First-principles data

BaLi2GeS4 (I-42m) was studied in PET-OMAD-S (machine-learned potential) (remark: without LO-TO splitting), where its highest-frequency Γ mode without LO–TO splitting equals 377 cm^-1.
CuBC4N4 (P-43m) was studied in CAM-B3LYP, where its theoretical direct band gap equals 8.076 eV.
Au<sub>3</sub>PO<sub>4</sub> (P-43m) was studied in DFT-PBEsol, where its DOS within ~0.2 eV of E<sub>F</sub> equals 0.295 states/eV per atom.
A 2D sheet of As<sub>5</sub>P (biaxially strained in plane by +3%) was studied in DFT-r2SCAN (remark: doubtful: it relaxed to a cell whose proportions differ from the given one's by over 8%), where its electron affinity equals 3.84 eV.